Simulation summary

## C10H11NO3S in P-1
DFT-HSE06 results
calculated electronic band gap: 3.46 eV

## Ag2CdSnSe4 in Pm, monoclinic
r²SCAN+rVV10 results
electric field gradient V_zz at Cd: 9.14 ×10²¹ V/m²
quadrupole asymmetry parameter for cadmium: 0.78
electric field gradient V_zz at Sn: -9.78 ×10²¹ V/m²
quadrupole asymmetry parameter for tin: 0.49

## hannayite ((NH4)2Mg3(HPO4)4·8H2O)
DFT-HSE06 results
calculated direct gap E_g^dir: 7.14 eV
calculated band gap with SOC: 7.13 eV

## Ba2Pd4Sn3Ge in P-4m2, tetragonal, 119Sn Mössbauer spectrum
DFT-r2SCAN results
average isomer shift relative to CaSnO3 or SnO2: 1.96 mm/s

## Y9In3N2 in P-3m1, trigonal
DFT-r2SCAN results
electron occupation of the 4d subshell per yttrium atom: 1.9
centroid of the occupied Y 4d PDOS (E_F = 0): -1.94 eV
electron occupation of the 5s subshell per indium atom: 1.1
centroid of the occupied In 5s PDOS (E_F = 0): -5.93 eV
electron occupation of the 5p subshell per indium atom: 2.6
centroid of the occupied In 5p PDOS (E_F = 0): -1.84 eV

## Mg4Pd3Sn8 in P-4m2, tetragonal, 119Sn Mössbauer spectrum
DFT-r2SCAN results
average isomer shift relative to CaSnO3 or SnO2: 2.37 mm/s

## KAg2MoBr8 in P-1, triclinic
DFT-HSE06 results
largest unsigned sphere-projected magnetic moment among molybdenum sites: 1.57 μ_B
largest unsigned sphere-projected magnetic moment among bromine sites: 0.28 μ_B

## Pd9BiSb2 in P4/mmm, tetragonal
DFT-r2SCAN results
electron occupation of the 5s subshell per antimony atom: 1.6
centroid of the occupied Sb 5s PDOS (E_F = 0): -10.16 eV
electron occupation of the 5p subshell per antimony atom: 3.1
centroid of the occupied Sb 5p PDOS (E_F = 0): -5.01 eV

## Hf2Ga5 in P4/mbm, tetragonal
DFT-r2SCAN results
bare Drude plasma energy: 3.18 eV
lowest of the three principal unscreened plasma energies: 2.60 eV
lowest plasmon energy: 15.93 eV
plasmonic FOM (−Re ε/Im ε) at 633 nm: 0.07
total solar absorptance of an opaque surface: 40 %
daylight transmittance of a 10 nm film: 19 %

## Ag6Au5 in C2/m, monoclinic
DFT-r2SCAN results
Ag 4d PDOS at E_F (states/eV/Ag atom): 0.038
Au 5d PDOS at E_F (states/eV/Au atom): 0.076

## La3Rh8Bi in R3m
DFT-r2SCAN results
bare Drude plasma energy: 2.87 eV
lowest of the three principal unscreened plasma energies: 2.72 eV
lowest plasmon energy: 10.53 eV
plasmonic FOM (−Re ε/Im ε) at 633 nm: 0.21
total solar absorptance of an opaque surface: 37 %
daylight transmittance of a 10 nm film: 20 %

## Fr2PuCl6 in P-3m1, trigonal
r²SCAN+U results
electron occupation of the 6d subshell per plutonium atom: 2.3
electron occupation of the 5f subshell per plutonium atom: 4.8
occupied Pu 5f band center relative to the valence band maximum: -1.43 eV
electron occupation of the 3p subshell per chlorine atom: 5.4
occupied Cl 3p band center relative to the valence band maximum: -1.27 eV

## ZrTi4Ru in C2/m
DFT-r2SCAN results
elastic modulus c46: -0.2 GPa

## Ra2CaSeO6 in Fm-3m
DFT-r2SCAN results
energy above hull (E_hull): 0.0 meV atom⁻¹
atomization energy per atom: 4.75 eV atom⁻¹
theoretical density: 7.67 g/cm3
heat of formation with spin-orbit effects included: -2.284 eV atom⁻¹

## PaCl4F in I4/m
r²SCAN+rVV10 results
volume per atom: 27.7 Å³/atom

## Pd3Pt in Cmmm, orthorhombic
DFT-r2SCAN results
imaginary dielectric function ε_2 (interband only) at 0.5 eV: 91
imaginary dielectric function ε_2 (interband only) at 0.75 eV: 56
imaginary dielectric function ε_2 (interband only) at 1 eV: 44
imaginary dielectric function ε_2 (interband only) at 1.25 eV: 37
imaginary dielectric function ε_2 (interband only) at 1.5 eV: 30
imaginary dielectric function ε_2 (interband only) at 2 eV: 18

## Pt5Zn in Cmmm
DFT-r2SCAN results
elastic modulus c44: 103 GPa
elastic modulus c55: 99.3 GPa
elastic modulus c66: 78.3 GPa

## V2Ni3Ru3 in Pmmm, orthorhombic
DFT-r2SCAN results
logarithmic volume derivative of the magnetic moment: 8.55
modulus of hydrostatic compression: 267 GPa

## Nb2Pd in P4/nmm, tetragonal
DFT-r2SCAN results
worst-axis ρ_0λ: 15.8 ×10⁻¹⁶ Ω m²

## Li2BaNb2O7 in C2/m, monoclinic
r²SCAN shifted to the HSE06 gap results
589 nm refractive index along an indicatrix axis inclined at 32° to a: 2.16
n_b(589 nm): 2.20
principal refractive index at 589 nm (axis inclined 49° to c): 2.23

## C8H14NO7V in P-1, triclinic
r²SCAN+rVV10 results
electron occupation of the 2p subshell per carbon atom: 2.6
occupied C 2p band center relative to the valence band maximum: -5.10 eV
electron occupation of the 2p subshell per oxygen atom: 4.7
occupied O 2p band center relative to the valence band maximum: -3.13 eV

## Na4MgGe2Se6 in C2
DFT-r2SCAN results
r2SCAN gap without SOC: 2.34 eV
observed: band gap = 2.53 eV

## InPuBr5 in P-1, triclinic
DFT-HSE06 results
calculated electronic band gap: 0.43 eV

## FeAl3 in Cmcm, orthorhombic
DFT-r2SCAN results
elastic modulus c44: 70.4 GPa
elastic modulus c55: 113 GPa
elastic modulus c66: 109 GPa

## VMoSb4 in Cm, monoclinic
DFT-r2SCAN results
elastic modulus c46: 5.1 GPa

## Tm2CoIn8 in P4/mmm, tetragonal
DFT-r2SCAN results
rigidity modulus: 34.9 GPa
Young's modulus (Y): 89.4 GPa
lateral contraction ratio ν: 0.28
theoretical density: 8.84 g/cm3
modulus of hydrostatic compression: 67.6 GPa
universal elastic anisotropy (A_U): 0.10

## Pd4PtAg3 in C2/m, monoclinic
DFT-r2SCAN results
bare Drude plasma energy: 5.05 eV
lowest of the three principal unscreened plasma energies: 4.75 eV
plasmonic FOM (−Re ε/Im ε) at 633 nm: 0.62
total solar absorptance of an opaque surface: 32 %
daylight transmittance of a 10 nm film: 27 %
width of the hyperbolic frequency range: 0.00 eV

## gamma-brass Rh2Zn11
DFT-r2SCAN results
Bader partial charge averaged over Rh sites: -0.86 e
Bader partial charge averaged over Zn sites: 0.16 e

## HfTi2N3 in Immm
DFT-r2SCAN results
imaginary dielectric function ε_2 (interband only) at 3 eV: 2.3
imaginary dielectric function ε_2 (interband only) at 5 eV: 5.5

## Ba4SnAs4 in P42/nmc, tetragonal
r²SCAN+rVV10 results
NN Sn–As separation: 2.63 angstrom
NN Ba–As separation: 3.31 angstrom

## YMg3Pt12 in P4/mmm
DFT-r2SCAN results
reflectivity at 450 nm: 65 %
reflectivity at 550 nm: 64 %
reflectivity at 633 nm: 56 %
reflectivity at 650 nm: 55 %

## Ba3Zn6Si4TeO20 in C2/m
DFT-r2SCAN results
rigidity modulus: 46.1 GPa
Young's modulus (Y): 121 GPa
lateral contraction ratio ν: 0.32
theoretical density: 5.03 g/cm3
modulus of hydrostatic compression: 109 GPa
universal elastic anisotropy (A_U): 0.16
observed: Ba3Zn6Si4TeO20 (monoclinic): density = 5.025 g/cm³ (X-ray)